{"compound": "ilmenite-type MgGeO3", "space_group": "R-3", "system": "+1% uniaxial strain along [0001], other dimensions held", "method": "GGA-PBEsol", "energy relative to the unstrained cell [meV/atom]": 0.715, "uniaxial stress, positive in tension [GPa]": 2.861}
{"compound": "boron nitride", "space_group": "F-43m, No. 216", "system": "uniaxial strain ε = -1% along [111]", "method": "DFT-LDA", "energy relative to the unstrained cell [meV/atom]": 2.117, "uniaxial stress, positive in tension [GPa]": -10.58}
{"compound": "HP-Bi2O3", "space_group": "P31c", "system": "+1.6% biaxial strain in the (0001) plane", "method": "PET-OMat-S (machine-learned potential)", "energy relative to the unstrained cell [meV/atom]": 2.055, "mean in-plane stress, positive in tension [GPa]": 1.161}
{"compound": "C54 titanium disilicide", "system": "uniaxial strain ε = +1.2% along [100]", "method": "MACE-MPA-0 (machine-learned potential)", "energy relative to the unstrained cell [meV/atom]": 1.437, "uniaxial stress, positive in tension [GPa]": 2.731}
{"compound": "hexagonal cadmium(II) telluride", "system": "under +4.5% shear between [11-20] and [1-100]", "method": "GGA-PBEsol", "energy relative to the unstrained cell [meV/atom]": 2.848, "shear stress [GPa]": 0.592}
{"compound": "Ga3Al2N4P", "space_group": "Cm, No. 8", "system": "under biaxial strain of +1% in the (010) plane", "method": "PET-OMat-S (machine-learned potential)", "energy relative to the unstrained cell [meV/atom]": 2.470, "mean in-plane stress, positive in tension [GPa]": 2.993}
{"compound": "Mg2Cd3S3Se2", "space_group": "R3m, No. 160", "system": "under biaxial strain of -1.5% in the (0001) plane", "method": "OFR2", "energy relative to the unstrained cell [meV/atom]": 4.123, "mean in-plane stress, positive in tension [GPa]": -1.429}
{"compound": "zinc monoxide", "space_group": "P6_3mc, No. 186", "system": "under biaxial strain of -0.5% in the (11-20) plane", "method": "Tersoff (force field)", "energy relative to the unstrained cell [meV/atom]": 0.308, "mean in-plane stress, positive in tension [GPa]": -0.705}
{"compound": "Mg3ZnO4", "space_group": "Pmmm, No. 47", "system": "uniaxial [010] strain of -3%, laterally clamped", "method": "GGA-PBEsol", "energy relative to the unstrained cell [meV/atom]": 9.158, "uniaxial stress, positive in tension [GPa]": -10.22}
{"compound": "Sn2TaNbO7", "space_group": "Cm, No. 8", "system": "uniaxial strain ε = +2% along [001]", "method": "GGA-PBEsol", "energy relative to the unstrained cell [meV/atom]": 1.459, "uniaxial stress, positive in tension [GPa]": 1.618}
{"compound": "La2PdZnAs2O2", "space_group": "P-4m2", "system": "-0.8% uniaxial strain along [100]", "method": "MACE-MPA-0 (machine-learned potential)", "energy relative to the unstrained cell [meV/atom]": 0.378, "uniaxial stress, positive in tension [GPa]": -0.809}
{"compound": "Ga5PAs4", "space_group": "I-4m2, No. 119", "system": "+1.6% biaxial strain parallel to (001), zero out-of-plane strain", "method": "PET-MAD-S 1.6 (machine-learned potential)", "energy relative to the unstrained cell [meV/atom]": 5.149, "mean in-plane stress, positive in tension [GPa]": 2.241}
{"compound": "W3MoSe2Te6", "space_group": "P3m1, No. 156", "system": "uniaxial strain ε = +1.2% along [1-100]", "method": "rVV10", "energy relative to the unstrained cell [meV/atom]": 1.360, "uniaxial stress, positive in tension [GPa]": 1.428}
{"compound": "strontium dioxide", "space_group": "Immm, No. 71", "system": "uniaxial strain ε = +2% along [100]", "method": "r²SCAN", "energy relative to the unstrained cell [meV/atom]": 1.563, "uniaxial stress, positive in tension [GPa]": 1.718}
{"compound": "SrCu2Te2", "space_group": "I4/mmm, No. 139", "system": "uniaxial strain ε = -2.4% along [100]", "method": "rev-vdW-DF2", "energy relative to the unstrained cell [meV/atom]": 4.119, "uniaxial stress, positive in tension [GPa]": -2.213}
{"compound": "bismuth tungsten oxide", "space_group": "Aea2, No. 41", "system": "uniaxial [010] strain of -2.25%, laterally clamped", "method": "PET-MAD-S 1.6 (machine-learned potential)", "energy relative to the unstrained cell [meV/atom]": 2.488, "uniaxial stress, positive in tension [GPa]": -2.553}